When atomic fluorine adsorbed on the (111) surface of cubic copper (Fm-3m, No. 225) (unreconstructed, with the A step (close-packed, with a square microfacet), on the vicinal (557) surface with terraces 12.4 Å wide, one F per 7.6 Å of step, with F at the step, in an hcp hollow, bonded to 2 Cu of the terrace and 1 Cu of the step's foot) is calculated with DFT (PBEsol) (remark: not checked against measurements; on a coarse k-mesh; may be a saddle), the energy relative to the most stable step site is 0.54 eV.